{"compound": "Ba2 F6 Mg1", "space_group": "I4/mmm", "method": "HSE06", "calculated minimum direct band gap [eV]": 9.03}
{"compound": "Cd1 Cu1 O4 V1", "space_group": "Cmcm", "method": "HSE06", "calculated minimum direct band gap [eV]": 2.44, "calculated E_gap with SO coupling [eV]": 2.33}
{"compound": "ordered CaZr₀.₅Ti₀.₅GeO₅", "space_group": "P1̄", "method": "HSE06", "calculated minimum direct band gap [eV]": 5.10}
{"compound": "Mo2O3", "space_group": "R-3c", "method": "HSE06", "calculated minimum direct band gap [eV]": 0.39, "theoretical density [g/cm3]": 7.42}
{"compound": "Mo2 O8 Ta1", "space_group": "Cm", "method": "r2SCAN+U", "calculated minimum direct band gap [eV]": 1.81}
{"compound": "Al1 Ge1 Se3", "space_group": "P3̄1m", "method": "HSE06", "calculated minimum direct band gap [eV]": 2.53}
{"compound": "Rb1 S2 Sm1", "space_group": "R3̄m", "method": "HSE06", "remark": "4f levels left out", "calculated minimum direct band gap [eV]": 3.72, "calculated E_gap with SO coupling [eV]": 3.08}
{"compound": "O3 Sn1 Zr1", "space_group": "R3̄", "method": "HSE06", "calculated minimum direct band gap [eV]": 4.05}
{"compound": "Ge5 O24 Ti1 Zn12", "space_group": "P1", "method": "r2SCANh", "calculated minimum direct band gap [eV]": 3.87, "calculated E_gap with SO coupling [eV]": 3.86, "theoretical density [g/cm3]": 4.70, "energy above the lowest-energy combination of other phases [meV per atom]": 11}
{"compound": "Ge1 Te3", "space_group": "P1", "method": "HSE06", "calculated minimum direct band gap [eV]": 0.36}
{"compound": "Cs1 Hg1 Pr1 Te3", "space_group": "Cmcm", "method": "HSE06", "remark": "4f levels left out", "calculated minimum direct band gap [eV]": 1.70, "calculated E_gap with SO coupling [eV]": 1.47}
{"compound": "Cu2 Se1 Sn1 Te3 Zn1", "space_group": "Cm", "method": "HSE06", "calculated minimum direct band gap [eV]": 0.54, "calculated E_gap with SO coupling [eV]": 0.25}
{"compound": "Br2 Pb3 Te2", "space_group": "C2/m", "method": "HSE06", "calculated minimum direct band gap [eV]": 1.64}
{"compound": "Cs1 Na1 O3 Ti1", "space_group": "Cmcm", "method": "HSE06", "calculated minimum direct band gap [eV]": 5.22, "calculated E_gap with SO coupling [eV]": 5.16}
{"compound": "B2 Ga1 O6 Sc1", "space_group": "R3̄", "method": "HSE06", "calculated minimum direct band gap [eV]": 6.67, "calculated E_gap with SO coupling [eV]": 6.51}
{"compound": "Al2 Ba6 O10", "space_group": "I4/m", "method": "r2SCAN", "calculated minimum direct band gap [eV]": 2.87}